DFT results

formula	space group	system	method	remark	result	expt.
HfAt₄	#2	Hf-site Zr, 1/6 substitution	HISS	-	calculated width of the largest electronic gap close to EF 2.538 eV; calculated energy of the lowest unoccupied state relative to the highest occupied state 2.538 eV	-
Sn₂Zn₃CdO₈	#166	neutral Cd on the Zn site, vs. pure elements, 28 atoms/cell	DFT (PBEsol)	-	E_form 0.90 eV	-
ZrScP₂	#123	-	LDA+SOC	-	density of electronic states g(E) within roughly 0.2 eV on either side of the Fermi level 0.360 states/eV per atom; average Fermi velocity 6.867 10⁵ m/s	-
MoTiSe₃Te	#156	Se-site As (site 2 of 3), 1/12 substitution	hybrid DFT (HSE06)	doubtful: it includes the strain energy of another functional's geometry	substitution energy E_sub 1.46 eV	-
SnPb₃O₆(11-20) surface	#148	thickness t = 11.9 Å	DFT (PBEsol)	doubtful: this method may have relaxed the cell to another structure than the given one	valence band maximum below the vacuum level 5.39 eV	-
tetragonal WO₃	#129	W-site Te, 1/8 substitution	DD-r2SCANH	-	calculated width of the largest electronic gap close to EF 2.319 eV; calculated energy of the lowest unoccupied state relative to the highest occupied state 2.319 eV	undoped WO3 (P21/c): band gap 2.75 eV (crystalline)
In₂AlSe₃	#1	atomically thin sheet, layer number N = 1	GW (G0W0@r2SCAN)	-	calculated minimum direct energy gap 3.826 eV	-
Pt₆Rh₂Ru(0 1 0) surface	#12	thickness t = 3.9 Å	r2SCAN+SOC	-	work function 5.58 eV	-
monoclinic TaInO₄	-	In-site Zn, 1/4 substitution	DFT (PBEsol)	-	net spin magnetization integrated over the cell 1 Bohr magnetons; largest on-site spin moment 0.102 Bohr magnetons	-
Hf6NbC4N3	Cm	neutral Hf vacancy (site 5 of 6), 42-atom cell, from the pure elements	hybrid DFT (HSE06)	doubtful: it includes the strain energy of another functional's geometry	E_form 5.68 eV	-
Zr2Pt2AlBi	I-42d	-	DFT (PBEsol)	-	effective mass of electrons 0.74 m_e	-
ZnCd₅Te₆(10-10) surface	#157	thickness t = 20.4 Å	DFT (PBEsol)	-	calculated minimum direct energy gap 1.162 eV	-